First-principles data

Q: What does DFT-r2SCAN give for Mg2Pt4Cu2B [I4/mmm] (remark: metallic, and in good metals electrons carry most of the heat)?
A: The bulk/shear modulus ratio is 3.48, the longitudinal speed of sound is 4.33 km s⁻¹, the v$_t$ is 1.97 km s⁻¹, the mean sound speed is 2.23 km s⁻¹, the Debye temp. is 276 K and the minimum lattice thermal conductivity κ$_{min}$ is 0.80 W/mK.